Calculated properties

| crystal | space group | system | theory | result |
|---|---|---|---|---|
| MnP (manganese phosphide) | - | thin film exposing the (100) face, ~10 Å thick, outermost P replaced by Te | DFT (r2SCAN) | magnetization M 1.2 μB/atom |
| GeSi₄C | P3m1, No. 156 | - | PET-OMat-S (machine-learned potential) | frequency of the lowest Γ-point optical mode (negative values denote imaginary frequencies) 85.56 cm^-1 |